Relaxed structures from a DFT study of Cl on Te's site next to a vacancy of Zn in ZnTe (F-43m)

They can include metastable forms, forms that only their symmetry keeps from distorting, and reference structures, such as a clean host or a free molecule. Many lattices were held, and may come from another functional. Learned potentials proposed many of the starting structures, and made any amorphous part.

A supercell with the defect (1 Cl, 31 Te and 31 Zn atoms, charge -1), relaxed in r2SCAN:
63
Lattice="0 0 12.2279 0 12.2279 0 -12.2279 0 0" pbc="T T T"
Zn -6.101 0.017 0.014
Zn -12.128 0.079 0.032
Zn -6.11 6.108 0.006
Zn -9.176 9.173 0.003
Zn -3.041 9.184 0.019
Zn -9.235 2.991 0.054
Zn -2.964 3.169 0.052
Zn -0.066 6.045 0.069
Te -4.541 1.562 1.544
Te -7.656 4.589 1.525
Te -10.694 7.633 1.529
Te -4.569 7.637 1.537
Te -7.635 10.704 1.531
Te -1.496 10.743 1.547
Te -10.807 1.635 1.618
Te -1.39 4.46 1.654
Zn -9.22 0.085 2.941
Zn -2.964 6.062 2.945
Zn -6.134 3.064 3.05
Zn -6.12 9.163 3.046
Zn -9.235 6.06 3.123
Zn -0.001 9.157 3.055
Zn -3.095 12.198 3.061
Te -10.807 4.496 4.479
Te -7.669 1.542 4.572
Te -4.541 4.57 4.552
Te -7.647 7.641 4.584
Te -1.52 7.622 4.58
Te -4.592 10.693 4.608
Te -10.721 10.751 4.553
Cl -1.748 1.295 4.819
Zn -9.22 3.173 6.029
Zn -12.128 6.081 6.035
Zn -6.153 0.025 6.089
Zn -3.095 3.053 6.144
Zn -6.101 6.1 6.097
Zn -3.044 9.144 6.097
Zn -9.198 9.196 6.094
Zn -0.03 12.21 6.132
Te -4.592 1.506 7.649
Te -10.72 1.561 7.591
Te -7.635 4.583 7.637
Te -1.496 4.567 7.598
Te -10.696 7.647 7.639
Te -4.577 7.633 7.642
Te -7.647 10.705 7.637
Te -1.546 10.688 7.653
Zn -9.198 0.02 9.146
Zn -3.044 0.017 9.198
Zn -6.12 3.068 9.178
Zn -0.001 3.059 9.185
Zn -9.176 6.111 9.169
Zn -3.041 6.095 9.158
Zn -12.221 9.162 9.18
Zn -6.117 9.173 9.168
Te -7.646 1.53 10.701
Te -1.52 1.534 10.719
Te -10.694 4.585 10.709
Te -4.569 4.577 10.704
Te -7.636 7.64 10.702
Te -1.519 7.629 10.713
Te -10.696 10.703 10.695
Te -4.577 10.699 10.708

A supercell with the defect (1 Cl, 31 Te and 31 Zn atoms, charge -1), relaxed in HSE06:
63
Lattice="0 0 12.2279 0 12.2279 0 -12.2279 0 0" pbc="T T T"
Zn -6.1 0.019 0.016
Zn -12.126 0.083 0.038
Zn -6.109 6.109 0.005
Zn -9.175 9.175 0.003
Zn -3.04 9.184 0.019
Zn -9.236 2.992 0.056
Zn -2.959 3.17 0.056
Zn -0.064 6.043 0.071
Te -4.54 1.563 1.544
Te -7.655 4.591 1.523
Te -10.693 7.634 1.527
Te -4.568 7.637 1.537
Te -7.636 10.707 1.532
Te -1.495 10.743 1.545
Te -10.816 1.649 1.627
Te -1.379 4.453 1.661
Zn -9.224 0.089 2.94
Zn -2.959 6.058 2.944
Zn -6.135 3.064 3.05
Zn -6.122 9.161 3.046
Zn -9.236 6.058 3.122
Zn 0 9.155 3.054
Zn -3.092 12.197 3.061
Te -10.816 4.487 4.465
Te -7.67 1.542 4.572
Te -4.54 4.57 4.551
Te -7.649 7.639 4.584
Te -1.52 7.621 4.58
Te -4.593 10.691 4.608
Te -10.721 10.751 4.552
Cl -1.749 1.294 4.82
Zn -9.224 3.174 6.025
Zn -12.126 6.076 6.031
Zn -6.152 0.025 6.089
Zn -3.092 3.053 6.145
Zn -6.1 6.098 6.095
Zn -3.043 9.142 6.098
Zn -9.199 9.196 6.093
Zn -0.029 12.211 6.131
Te -10.721 1.562 7.59
Te -7.636 4.582 7.635
Te -1.495 4.569 7.598
Te -10.698 7.647 7.636
Te -4.579 7.633 7.642
Te -7.648 10.706 7.636
Te -4.593 1.506 7.651
Te -1.545 10.688 7.654
Zn -9.199 0.021 9.145
Zn -3.043 0.016 9.2
Zn -6.122 3.068 9.181
Zn -0.001 3.059 9.187
Zn -9.175 6.111 9.166
Zn -3.04 6.095 9.157
Zn -12.221 9.159 9.182
Zn -6.118 9.174 9.168
Te -7.649 1.53 10.702
Te -1.52 1.534 10.72
Te -10.693 4.587 10.708
Te -4.568 4.577 10.704
Te -7.637 7.641 10.7
Te -1.519 7.627 10.714
Te -10.698 10.706 10.695
Te -4.579 10.7 10.709

A supercell with the defect (1 Cl, 31 Te and 31 Zn atoms, charge -1), relaxed in PBEsol:
63
Lattice="0 0 12.2279 0 12.2279 0 -12.2279 0 0" pbc="T T T"
Zn -6.099 0.019 0.016
Zn -12.125 0.078 0.033
Zn -9.226 2.995 0.045
Zn -6.105 6.112 0.002
Zn -9.173 9.177 0.002
Zn -3.039 9.185 0.02
Zn -2.955 3.172 0.055
Zn -0.058 6.052 0.062
Te -4.539 1.566 1.543
Te -7.655 4.593 1.521
Te -10.691 7.636 1.527
Te -4.565 7.635 1.539
Te -7.636 10.708 1.532
Te -1.493 10.743 1.546
Te -10.81 1.652 1.611
Te -1.367 4.459 1.655
Zn -9.225 0.091 2.936
Zn -2.955 6.059 2.942
Zn -6.135 3.068 3.046
Zn -6.122 9.161 3.042
Zn -9.226 6.069 3.119
Zn -0.001 9.157 3.055
Zn -3.107 12.185 3.063
Te -10.81 4.503 4.462
Te -4.539 4.571 4.548
Te -7.674 1.547 4.567
Te -7.646 7.643 4.584
Te -1.518 7.62 4.581
Te -4.599 10.684 4.613
Te -10.722 10.754 4.55
Cl -1.772 1.263 4.851
Zn -9.225 3.178 6.023
Zn -12.125 6.081 6.036
Zn -6.158 0.029 6.085
Zn -6.099 6.098 6.095
Zn -3.044 9.139 6.099
Zn -9.201 9.2 6.091
Zn -0.038 12.198 6.144
Zn -3.107 3.051 6.157
Te -10.722 1.564 7.588
Te -7.636 4.582 7.634
Te -1.493 4.568 7.598
Te -10.694 7.647 7.638
Te -4.579 7.631 7.644
Te -7.649 10.707 7.635
Te -4.599 1.501 7.658
Te -1.55 10.677 7.665
Zn -9.201 0.023 9.141
Zn -3.044 0.015 9.203
Zn -6.122 3.072 9.181
Zn -0.002 3.059 9.185
Zn -9.173 6.112 9.165
Zn -3.039 6.094 9.157
Zn -12.218 9.157 9.185
Zn -6.12 9.176 9.166
Te -7.646 1.53 10.699
Te -1.518 1.533 10.722
Te -10.691 4.587 10.706
Te -4.565 4.575 10.707
Te -7.635 7.64 10.701
Te -1.517 7.627 10.715
Te -10.694 10.704 10.695
Te -4.579 10.698 10.711

A supercell with the defect (1 Cl, 31 Te and 31 Zn atoms, charge -1), relaxed in RPBE:
63
Lattice="0 0 12.2279 0 12.2279 0 -12.2279 0 0" pbc="T T T"
Zn -6.097 0.02 0.015
Zn -12.117 0.094 0.042
Zn -6.108 6.108 0.006
Zn -9.175 9.174 0.004
Zn -3.036 9.185 0.021
Zn -9.253 2.98 0.071
Zn -2.941 3.182 0.067
Zn -0.071 6.021 0.093
Te -4.54 1.573 1.537
Te -7.664 4.591 1.523
Te -10.693 7.628 1.529
Te -4.561 7.63 1.542
Te -7.638 10.711 1.534
Te -1.487 10.745 1.541
Te -10.864 1.683 1.667
Te -1.333 4.4 1.714
Zn -9.232 0.104 2.924
Zn -2.941 6.047 2.932
Zn -6.14 3.067 3.047
Zn -6.123 9.158 3.048
Zn -9.253 6.043 3.134
Zn -0.002 9.154 3.055
Zn -3.09 12.205 3.051
Te -10.864 4.447 4.431
Te -4.54 4.577 4.541
Te -10.717 10.756 4.542
Te -7.677 1.545 4.569
Te -7.658 7.631 4.584
Te -1.521 7.618 4.58
Te -4.589 10.695 4.606
Cl -1.709 1.337 4.777
Zn -9.232 3.19 6.01
Zn -12.117 6.072 6.02
Zn -6.154 0.03 6.083
Zn -3.09 3.063 6.137
Zn -6.097 6.099 6.093
Zn -3.043 9.144 6.098
Zn -9.203 9.202 6.089
Zn -0.026 12.222 6.12
Te -4.59 1.508 7.647
Te -10.717 1.572 7.586
Te -7.638 4.58 7.631
Te -1.487 4.573 7.597
Te -10.697 7.643 7.633
Te -4.577 7.633 7.645
Te -7.648 10.708 7.634
Te -1.54 10.69 7.651
Zn -9.203 0.025 9.14
Zn -3.043 0.016 9.197
Zn -6.123 3.066 9.184
Zn -0.002 3.059 9.188
Zn -9.175 6.11 9.168
Zn -3.036 6.093 9.157
Zn -12.224 9.156 9.186
Zn -6.119 9.177 9.165
Te -7.658 1.53 10.711
Te -1.521 1.533 10.724
Te -10.693 4.585 10.714
Te -4.561 4.572 10.712
Te -7.635 7.64 10.702
Te -1.513 7.614 10.728
Te -10.697 10.708 10.699
Te -4.577 10.697 10.709
